Calculated properties

r²SCAN predicts that FeTiZr (space group No. 74) has a states at the Fermi level per eV per atom of its element (Zr 4d) of 0.52, a states at the Fermi level per eV per atom of its element (Ti 3d) of 0.50 and a states at the Fermi level per eV per atom of its element (Fe 3d) of 0.29.

r²SCAN+rVV10 predicts that CsYbCoS3 (space group Cmcm) has a sizes of spin moments (with spin-orbit coupling, Yb) of 0.58 μB and a sizes of spin moments (with spin-orbit coupling, Co) of 2.26 μB.

r²SCAN+U gives BaCo2(PO4)2 (space group R-3) a site moments (Co) of 2.63 μB.

r²SCAN shifted to the HSE06 gap gives TiZnY2O6 (space group No. 14) an onset of direct absorption at 1 per μm of 4.87 eV, a computed onset above band gap of 0.05 eV, an onset of direct absorption at 10 per μm of 5.09 eV, a direct absorption at 589 nm of 0.00 per μm and an efficiency of an ideal solar cell 0.5 μm thick by direct absorption of 0.0 %.

HSE gives BiInPd2Hf2 (space group No. 122) a computed band gap of 0.46 eV.

r²SCAN+rVV10 gives K2GeBr2Cl2 (space group No. 139) a field gradient Vzz (K) of -0.50 ×10²¹ V/m², a field gradient's asymmetry (K) of 0.00, a quadrupole coupling size (K) of 0.727 MHz, a highest NQR line (K) of 0.364 MHz, a field gradient Vzz (Ge) of -0.75 ×10²¹ V/m² and a field gradient's asymmetry (Ge) of 0.00.

r²SCAN predicts that PtPdSr2O6 (space group No. 148) has an electrons per atom (filled shells, Pd 4d) of 8.0, a band centre from the valence band top (filled shells, Pd 4d) of -3.85 eV, an electrons per atom (filled shells, Pt 5d) of 7.5, a band centre from the valence band top (filled shells, Pt 5d) of -4.03 eV, an electrons per atom (filled shells, O 2p) of 5.0 and a band centre from the valence band top (filled shells, O 2p) of -2.92 eV.

r²SCAN+U predicts that MoP3O9 (molybdenum(III) metaphosphate) (space group No. 9) has a formation energy of -2.36 eV per atom.

r²SCAN+rVV10 gives SnTe2 (space group Ibam) a hole mass (along a) of 0.55 m_e, a hole mass (along b) of 0.82 m_e and a hole mass (along c) of 1.0 m_e.

r²SCAN+U predicts that TiCoPr2O6 (space group No. 14) has an electron density of states mass of 4.7 m_e, an effective density of conduction states at 300 K of 2.5e+20 per cm³, a distance to the next conduction band of its spin of 0.00 eV, a hole mass of 5.9 m_e, a hole density of states mass of 10 m_e and an effective density of valence states at 300 K of 8.1e+20 per cm³.

r²SCAN predicts that Ru2La3 (space group No. 167) has an elastic constant (C11) of 56.9 GPa, an elastic constant (C12) of 38.1 GPa, an elastic constant (C13) of 32.8 GPa, an elastic constant (C33) of 55.9 GPa, an elastic constant (C44) of 20.1 GPa and an elastic constant (C14) of -1.0 GPa.

r²SCAN+U gives NiCuCaF6 (space group No. 102) an electrons per atom (filled shells, Cu 3d) of 9.1, a band centre from the valence band top (filled shells, Cu 3d) of -3.09 eV, an electrons per atom (filled shells, Ni 3d) of 8.1, a band centre from the valence band top (filled shells, Ni 3d) of -1.85 eV, an electrons per atom (filled shells, F 2p) of 5.8 and a band centre from the valence band top (filled shells, F 2p) of -3.03 eV.

r²SCAN gives Sr2Pd6CuSi (space group C2/m) an absorption of a small sphere in water (400 to 700 nm) of 18 μm²/μm³ and an absorption of a small sphere in water (700 to 1350 nm) of 6.1 μm²/μm³.

r²SCAN predicts that Mn4NbHf3 (space group No. 47) has a formation energy of 0.01 eV per atom.

r²SCAN+U predicts that Ba3ScTi2O8 (space group P-3m1) has a site moments (Sc) of 0.15 μB and a site moments (Ti) of 0.23 μB.

r²SCAN+U gives ScMnLiCl6 (space group No. 163) a largest spin moment within a sphere of 4.53 μB, a mean spin splitting in the top 1 eV of filled states of 0.013 eV, a mean spin splitting in the bottom 1 eV of empty states of 0.009 eV and a best other order less best altermagnet of 0.3 meV per magnetic atom.